Crystal	Case	Functional	Result
B27 TiSi	uniaxially strained by +1.6% along [010]	r²SCAN	distance from silicon to the furthest atom in its first coordination sphere 2.739 Å; average Poisson strain -0.441 %
C54 TiSi2	-	LDA	distance from silicon to the furthest atom in its first coordination sphere 2.748 Å